{"formula": "YPTe", "sg": "No. 62", "xc": "r2SCAN meta-GGA", "ΔH_f [eV per atom]": -1.30}
{"formula": "Li2RuO3", "sg": "No. 12", "xc": "r2SCAN meta-GGA", "ΔH_f [eV per atom]": -1.72}
{"formula": "Os2VGa", "sg": "No. 225", "xc": "r2SCAN meta-GGA", "ΔH_f [eV per atom]": -0.32}
{"formula": "Ga3Al", "sg": "Cm", "xc": "r2SCAN+rVV10", "ΔH_f [eV per atom]": 0.03}
{"formula": "La3ScSb3Te2", "sg": "No. 193", "xc": "r2SCAN+rVV10", "ΔH_f [eV per atom]": -1.45}
{"formula": "Sr2RhH2", "sg": "No. 139", "xc": "DFT (PBEsol)", "ΔH_f [eV per atom]": -0.43}
{"formula": "YbAg", "sg": "Pm-3m", "xc": "DFT (PBE)", "ΔH_f [eV per atom]": -0.33}
{"formula": "KInCl3F", "sg": "No. 188", "xc": "r2SCAN meta-GGA", "ΔH_f [eV per atom]": -1.98}
{"formula": "HfTiSn", "sg": "No. 194", "xc": "r2SCAN meta-GGA", "ΔH_f [eV per atom]": -0.38}
{"formula": "Pb3InS3Br", "sg": "No. 160", "xc": "r2SCAN+rVV10", "ΔH_f [eV per atom]": -0.66}
{"formula": "MgSc2F8", "sg": "No. 38", "xc": "r2SCAN meta-GGA", "ΔH_f [eV per atom]": -4.08}
{"formula": "1T-TiTe2", "sg": "No. 164", "measured": "formation enthalpy = -50.9 kcal/mol", "xc": "r2SCAN+D3", "ΔH_f [eV per atom]": -0.82}
{"formula": "spinel CuV2S4", "xc": "r2SCAN meta-GGA", "ΔH_f [eV per atom]": -1.00}
{"formula": "CuAuS", "sg": "No. 63", "xc": "HSE06 hybrid DFT", "ΔH_f [eV per atom]": -0.19}
{"formula": "NH4GeBr3", "sg": "No. 146", "xc": "r2SCAN+rVV10", "ΔH_f [eV per atom]": -0.58}
{"formula": "ordered Cs0.5Li0.5Cl", "sg": "No. 129", "xc": "r2SCAN meta-GGA", "ΔH_f [eV per atom]": -2.17}